Calculated properties

When SiF4 adsorbed on bare β-Ga2O3(010) (coverage 0.73 per nm², reacted: split into SiF3 (on Ga and O) and F (on Ga), 1 Si-F bond opened) is calculated with ωB97M-V//r²SCAN+rVV10 (remark: not checked against measurements; the surface is metastable, as it has a lower form; other products may be lower), the reactive adsorption energy relative to the gas-phase molecule (negative = exothermic) is -2.66 eV. When a parallel bilayer of H-WTe2 on SnS2 sliding from AbC AbA to AbC BcB stacking (bottom-up stacking notation, uppercase anions, strained into a commensurate 1×1 cell) is calculated with rev-vdW-DF2 (remark: not checked against measurements; rough, as the gap is nearly or fully closed), the change in the electrostatic potential step (top vacuum minus bottom vacuum) is 50.2 mV and the switchable out-of-plane polarization P_2D (half the absolute change in dipole per area) is 0.222 pC/m. When the elementary step CH₂C(O)CHCC* + * → CHC(O)CHCC* + H* on Rh(100) is calculated with rev-vdW-DF2 (remark: not checked against measurements), the energy change of the surface reaction, each species adsorbed on its own is 0.37 eV. When atomic I adsorbed on Si-terminated NbSi2(10-12) precovered with 7.8 F per nm² (1.53 nm² cell) is calculated with optB88-vdW//rev-vdW-DF2 (remark: the same calculation in rev-vdW-DF2 missed its lab check on clean surfaces; the surface itself rearranges; the layer has a lower arrangement that the search missed), the E_ad (negative = bound) is -2.71 eV and the adsorption energy penalty vs. the clean surface (positive = weaker binding) is 0.06 eV.